Computed values

Within BEEF-vdW, a (11-20) slab of Sc2PBi in R-3m (3.8 Å slab) is found to have an ionization energy of 4.80 eV.